First-principles data

At the r²SCAN+rVV10 level, In₂MgS₂Se₂ (R-3m) shows a modulus of the indium nuclear quadrupole coupling e²Qq/h of 229 MHz, a position of the highest-frequency peak in the indium NQR spectrum of 38.2 MHz, an electric field gradient Vzz at Se of -7.17 ×10²¹ V/m², an asymmetry parameter of the electric field gradient at Se of 0.00, an electric field gradient Vzz at S of 11.9 ×10²¹ V/m² and an asymmetry parameter of the electric field gradient at S of 0.00.

According to r2SCAN, BaIn₂Sn₈ (C2/m) has a modulus of the indium nuclear quadrupole coupling e²Qq/h of 181 MHz and a position of the highest-frequency peak in the indium NQR spectrum of 29.4 MHz.

At the r2SCAN level, AlCu₂LaPd₄ (R-3m) shows a modulus of the copper nuclear quadrupole coupling e²Qq/h of 12.4 MHz, a position of the highest-frequency peak in the copper NQR spectrum of 6.18 MHz, an electric field gradient Vzz at Al of -0.30 ×10²¹ V/m², an asymmetry parameter of the electric field gradient at Al of 0.00, a modulus of the aluminum nuclear quadrupole coupling e²Qq/h of 1.07 MHz and a position of the highest-frequency peak in the aluminum NQR spectrum of 0.322 MHz.

At the r²SCAN+rVV10 level, C₂₆H₃₄Br₂N₂ (P-1) shows a modulus of the bromine nuclear quadrupole coupling e²Qq/h of 542 MHz and a position of the highest-frequency peak in the bromine NQR spectrum of 271 MHz.

At the r2SCAN level, B₂Ge₄Ni₉ (I-42m) shows a modulus of the boron nuclear quadrupole coupling e²Qq/h of 0.750 MHz and a position of the highest-frequency peak in the boron NQR spectrum of 0.376 MHz.

At the r2SCAN level, H₄MgNiYb (P2₁3) shows a modulus of the nickel nuclear quadrupole coupling e²Qq/h of 8.10 MHz and a position of the highest-frequency peak in the nickel NQR spectrum of 4.05 MHz.

At the r²SCAN+rVV10 level, Hf₂SbSe₂ (R-3m) shows a modulus of the antimony nuclear quadrupole coupling e²Qq/h of 50.9 MHz, a position of the highest-frequency peak in the antimony NQR spectrum of 15.3 MHz and an electric field gradient Vzz at Se of 0.00 ×10²¹ V/m².

At the r2SCAN level, freieslebenite AgPbS₃Sb shows a modulus of the antimony nuclear quadrupole coupling e²Qq/h of 337 MHz and a position of the highest-frequency peak in the antimony NQR spectrum of 99.3 MHz.

According to r²SCAN+rVV10, Au₃Sb₄Sr₂Zn (P-4m2) has a modulus of the zinc nuclear quadrupole coupling e²Qq/h of 7.57 MHz and a position of the highest-frequency peak in the zinc NQR spectrum of 2.27 MHz.

According to r2SCAN, BBaGa₂Ir₂ (P4/mmm) has a modulus of the gallium nuclear quadrupole coupling e²Qq/h of 1.85 MHz, a position of the highest-frequency peak in the gallium NQR spectrum of 0.926 MHz, an electric field gradient Vzz at B of 2.29 ×10²¹ V/m², an asymmetry parameter of the electric field gradient at B of 0.00, a modulus of the boron nuclear quadrupole coupling e²Qq/h of 2.25 MHz and a position of the highest-frequency peak in the boron NQR spectrum of 1.12 MHz.

According to r²SCAN+U, Ba2MnCrO6 (C2/m) has a modulus of the manganese nuclear quadrupole coupling e²Qq/h of 27.2 MHz, a position of the highest-frequency peak in the manganese NQR spectrum of 8.13 MHz, an electric field gradient Vzz at Cr of -9.17 ×10²¹ V/m², an asymmetry parameter of the electric field gradient at Cr of 0.45, a modulus of the chromium nuclear quadrupole coupling e²Qq/h of 33.3 MHz and a position of the highest-frequency peak in the chromium NQR spectrum of 17.2 MHz.

At the r2SCAN level, GaMn₂Nb (P4/mmm) shows a modulus of the niobium nuclear quadrupole coupling e²Qq/h of 36.7 MHz, a position of the highest-frequency peak in the niobium NQR spectrum of 6.11 MHz, an electric field gradient Vzz at Ga of 4.86 ×10²¹ V/m², an asymmetry parameter of the electric field gradient at Ga of 0.00, a modulus of the gallium nuclear quadrupole coupling e²Qq/h of 20.1 MHz and a position of the highest-frequency peak in the gallium NQR spectrum of 10.0 MHz.